Crystal	Theory	Remark	Reaction enthalpy ΔH_r (298 K) [kJ/mol]
the gas-phase ligand exchange MoBr4 + Al(CH3)2Cl → MoBr3Cl + Al(CH3)2Br	PBE0-D3(BJ)//ωB97X-D3(BJ)	not checked against measurements	7.8